Calculated properties

According to r2SCAN meta-GGA, MnGaSi (#139) has an EFG tensor eigenvalue V$_{zz}$ for Mn of 0.95 ×10²¹ V/m², a η$_Q$(Mn) of 0.00, an absolute value of eQV_zz/h at the manganese nucleus of 7.61 MHz, a maximum manganese nuclear quadrupole resonance (NQR) frequency of 2.28 MHz, an EFG tensor eigenvalue V$_{zz}$ for Ga of -3.98 ×10²¹ V/m² and a η$_Q$(Ga) of 0.00.